{"formula": "Hf₀.₇₁Al₀.₁₉Zr₀.₁O₁.₂₄₈N₀.₄₃₈ glass", "xc": "r²SCAN+rVV10", "remark": "a learned potential made the glass", "optical dielectric constant": 4.95, "relative permittivity εr (static)": 20.1}
{"formula": "90.7SiO₂·9.3Li₂O glass", "xc": "r²SCAN+rVV10", "remark": "a learned potential made the glass", "optical dielectric constant": 2.20, "relative permittivity εr (static)": 4.54}
{"formula": "Hf₀.₄₅Zr₀.₂₃Si₀.₁₈Al₀.₁₄O₁.₃₃₃N₀.₃₉₈ glass", "xc": "r²SCAN+rVV10", "remark": "a learned potential made the glass", "optical dielectric constant": 4.55, "relative permittivity εr (static)": 18.6}
{"formula": "68HfO₂·32SiO₂ glass", "xc": "r²SCAN+rVV10", "remark": "a learned potential made the glass", "optical dielectric constant": 3.64, "relative permittivity εr (static)": 13.6}